leonardsenite (MgAlF5·2H2O) was studied in r²SCAN, where its stiffness coefficient c44 equals 48.2 GPa, its stiffness coefficient c55 equals 45.6 GPa and its stiffness coefficient c66 equals 52.4 GPa.
Sr2La2MgMnO8 [P4/mmm, no. 123] was studied in r2SCAN+U, where its E_hull equals 78 meV/atom and its D_calc equals 5.97 g cm⁻³.